First-principles data

1. fluorinated β-Ga₂O₃ (010) surface with an F coverage of 11.6 nm⁻², ligand transfer F* + TiCl4 → Cl* + TiFCl3, which hands Cl to a top Ga atom (originally bonded to 3 F and 2 O), 1.37 nm² cell: ωB97M-V//r2SCAN+rVV10 (remark: not checked against measurements; the surface is metastable, as it has a lower form) E_ads before reaction (negative = bound) -1.44 eV, net reaction energy including product desorption, relative to the separated reactants -0.63 eV, ΔE_rxn (separated reactants → adsorbed products, before desorption) -1.89 eV, product desorption energy 1.27 eV
2. HfO₂ in the antipolar orthorhombic phase, space group Pbca (No. 61), clamped to the polar phase's (001) plane at +3% biaxial strain, in its own lowest orientation: HSE06 on r2SCAN+rVV10 geometries (remark: not checked against measurements) energy above the polar Pca2_1 film -14.5 meV per formula unit
3. surface reaction HI(ads) → H(ads) + I(ads) on Al/Ir-terminated IrAl(110): optB88-vdW//rev-vdW-DF2 (remark: not checked against measurements) Δ_rE for separately adsorbed species -1.75 eV
4. Ta₅Ni₄P₄ (I4/m), r2SCAN structure: PBEsol + Boltzmann transport with a constant mean free path (remark: the same calculation in r2SCAN missed its lab check) apparent carrier conc. n_Hall at 295 K (from magnitude of avg. R_H) 3.01 ×10²² cm⁻³, Hall mobility per nanometre of carrier mean free path (T = 295 K) 0.878 cm2/V·s
5. amorphous SiO₂ with a methylated surface, used as a model of SiOCH, having 2.8 Si-CH₃ and 1.4 OH per square nanometer, reaction O-H* + AlHMe2 → O-AlMe2* + H2 (AlHMe2 = hydridodimethylaluminium), 1.45 nm² cell, gas at 10 Pa: transition-state theory on r2SCAN+rVV10 (remark: this method missed its lab check on sticking probabilities; one patch of a glass that a learned potential made; the slab may have a lower form) log10(r_net / s⁻¹) per site at 150 °C, competing reactions neglected 4.5, log10(r_net / s⁻¹) per site at 250 °C, competing reactions neglected 4.5, log10(r_net / s⁻¹) per site at 350 °C, competing reactions neglected 4.4, log10(r_net / s⁻¹) per site at 450 °C, competing reactions neglected 4.2
6. an NbOI2-type monolayer of NbOCl2, lowest form kept from a search in a 1×2 cell, on the polar form's lattice, space group Pm: r2SCAN+rVV10 (remark: not checked against measurements; only roughly relaxed, and may have returned to the polar or another known form) energy referenced to the polar configuration 3.00 meV per 8-atom cell, magnitude of the electrostatic potential step across it 0.000 V, separation of the two outermost atomic planes 3.91 Å
7. amorphous Al₂O₃ with 7.2 OH groups/nm², surface O atom (bonded to 3 Al; accepting an H bond from O; 2.9 Å below the adsorbate-free surface's top heavy atom) beside reacted PCl3 (split into Cl2P (on O) and HCl (with H from the slab, with no bond to the surface)), coverage 0.90 per nm²: r2SCAN on r2SCAN+rVV10 geometries (remark: one small patch, and a learned potential made the glass; the surface is metastable, as it has a lower form; other products may be lower) ground-state q_Bader(O) -1.64 e, q_Bader(O) with the core hole (hole charge included) -0.94 e
8. a shorted capacitor of wurtzite Al0.67Sc0.33N (0001) between Ti-ended TiN(111) electrodes, 6 cation planes thick, ordered alloy with zigzag chains of the rarer cation, rock-salt TiN strained to fit the film, abrupt single-domain model: TASK on r2SCAN+rVV10 geometries (remark: not checked against measurements; the electrode is strained by up to 5.6%; the film is so thin that its interfaces distort its middle) through-thickness electric field in the film (positive along P, negative against it) 11.9 MV/cm
9. IGZO (P2/m), Zn_{In}, Ga and Zn ordered in rows, charge +1, spin 1, on the In site with 6 O at a mean 2.19 Å, about Cs symmetry, nucleus: O with 2 Zn at 2.06 to 2.09 Å and 2 In at 2.19 to 2.24 Å, with the most spin, mean of 2 alike: r2SCAN on HSE06 geometries ¹⁷O quadrupole coupling constant -5.20 MHz, N↑ − N↓ in the atom's Voronoi cell 0.315 electrons
10. Ga-substituted wurtzite Al₀.₆₇Sc₀.₃₃N (16.7% cation-site substitution), stress-free, one quasi-random Al24Sc16Ga8N48 cell: DFT (LDA) (remark: the same calculation in r2SCAN+rVV10 missed its lab check) ordinary component of the high-frequency dielectric tensor, E ⊥ c 5.55, ion-clamped dielectric constant parallel to c 5.84
11. loss of one H atom from adsorbed CH₂NH to the Cu(111) surface, leaving CH₂N* and H*: harmonic transition-state theory on r2SCAN+rVV10//rev-vdW-DF2 (remark: the same calculation in rev-vdW-DF2 missed its lab check on barriers) log10 of the forward rate constant in s⁻¹ at 200 °C 1.0, log10 of the forward rate constant in s⁻¹ at 300 °C 3.1, log10 of the forward rate constant in s⁻¹ at 400 °C 4.5, log10 of the reverse rate constant in s⁻¹ at 300 °C, per site at unit coverages 2.3, common logarithm of the reaction probability per molecule striking the surface from the gas at 300 °C -5.4
12. polar orthorhombic (Pca21) ZrO2, (111) film at -1% biaxial strain, uniform polarization reversal with oxygen crossing the cation planes, through Pbcm: DFT (r2SCAN) (remark: the same calculation in r2SCAN+rVV10 missed its lab check; real films switch at far lower fields) E_c (intrinsic, max. path slope, forward) 14.3 MV/cm, ideal coercive field from the steepest point of the switching energy profile, backward 14.3 MV/cm